Simulation summary

Calculations on the (11-20) surface of ordered Cd0.5Zn0.5S0.75Se0.25 (R3m) (film thickness 4.0 Å) with r²SCAN yield a surface energy σ of 0.4 J/m^2. Calculations on Ni9Pt2Mn (P-3m1) with PBEsol (remark: without LO-TO splitting) yield a highest-frequency Γ mode without LO–TO splitting of 286 cm^-1. With SevenNet-0 (machine-learned potential), we obtain for a neutral indium vacancy defect in InCo4Mn (F-43m) (24-atom supercell, referenced to the pure elements) an E_f of 2.1 eV. With MACE-MPA-0 (machine-learned potential), we obtain for Ir3RhIn4 (I4/mmm) a min. optical phonon freq. at Γ (imag. as negative) of 83.55 cm^-1. Calculations on MoPd7 (I4/mmm) with SevenNet-l3i5 (machine-learned potential) yield a min. optical phonon freq. at Γ (imag. as negative) of 87.40 cm^-1. With HSE06+D3(BJ), we obtain for VWNbTaS8 (Pmm2) (remark: doubtful: it includes the strain energy of another functional's geometry) a formation energy from the elements of -1.2 eV per atom. With PBEsol, we obtain for the (10-10) surface of ScAgSe2 (P-3m1) (6.7 Å film) an electron affinity of 4.3 eV. With TPSS, we obtain for Suzuki-type FeLi6Cl8 (remark: doubtful: the average over energy may be far from the value at the Fermi level itself, and can even change the other way) a DOS near EF (about ±0.4 eV) of 0.280 states/eV per atom. Calculations on Cu4YP2 (P4_2/mnm) with HSE06 yield a calculated energy gap of 0.0 eV. Calculations on Pt substituting for Au (14-fold site) in Mg4Au3Cu (R-3m) (1 in 12) with HSE06 yield an energy of substitution of -0.8 eV. With r2SCAN+D3(BJ), we obtain for BiSb3Se4Te2 (P1) an a of 4.137 Å, a b-axis length of 7.188 Å and a cell parameter along the c axis of 10.24 Å. With vdW-DF3-opt2, we obtain for the (100) surface of In2PSb (C2) (17.5 Å film) an electron affinity of 4.4 eV. Calculations on Ga2Ni4La3 (C2/m) with LDA yield a DOS near EF (about ±0.2 eV) of 0.806 states/eV per atom. Calculations on a zinc substitutional on aluminum in AlBa3O5 (I4/mcm) (substitution level 1/8) with HSE06 yield an energy of substitution of 6.7 eV. Calculations on the (11-20) surface of AlPtCaSr (R3m) (film thickness 6.5 Å) with HSE06 yield a calculated energy gap of 0.0 eV. With BLYP, we obtain for the (100) surface of Pt4BaSi4 (I4/m) (film thickness 8.4 Å) a DOS near EF (about ±0.2 eV) of 0.316 states/eV per atom.